First-principles data

VCo3Zn2 [P4/mmm] by PET-OMat-S (machine-learned potential) (remark: without LO-TO splitting) => highest optical phonon frequency at Γ 276 cm^-1
TaV2W3C3 [P3m1] by DFT-PBEsol (remark: without LO-TO splitting) => highest optical phonon frequency at Γ 703 cm^-1
zincblende AlP [F-43m], -1% [110] uniaxial strain by DFT-r2SCAN (remark: without LO-TO splitting) => highest optical phonon frequency at Γ 444 cm^-1; vs experiment: unstrained AlP (sphalerite, F-43m): zone-centre TO phonon = 439 cm⁻¹ (298 K)
RbScO2 [I-42d] by MACE-MPA-0 (machine-learned potential) (remark: without LO-TO splitting) => highest optical phonon frequency at Γ 682 cm^-1
Na2H2ClF3 [Pm], (001)-plane biaxial strain: +1.5% by DFT-PBEsol (remark: without LO-TO splitting) => highest optical phonon frequency at Γ 2069 cm^-1
NbB [Pnma] by DFT-r2SCAN (remark: without LO-TO splitting) => highest optical phonon frequency at Γ 636 cm^-1
MgAl2S4 [R-3m] by PBEsol+D3(BJ) (remark: without LO-TO splitting) => highest optical phonon frequency at Γ 594 cm^-1
Mg8SeSTe6 [Pm], -2% [010] uniaxial strain by DFT-HSE06 (remark: without LO-TO splitting) => highest optical phonon frequency at Γ 315 cm^-1
BaNi2Si2N [I4/mmm] by DFT-r2SCAN (remark: without LO-TO splitting) => highest optical phonon frequency at Γ 899 cm^-1
RbAgO2 [Pmmm], at the lattice parameters of KAgO2 by DFT-PBEsol (remark: without LO-TO splitting) => highest optical phonon frequency at Γ 597 cm^-1
Hg2SSe [P-4m2] by DFT-PBEsol (remark: without LO-TO splitting) => highest optical phonon frequency at Γ 253 cm^-1
CdZn3Se3Te [R3m] by DFT (LDA) (remark: without LO-TO splitting) => highest optical phonon frequency at Γ 243 cm^-1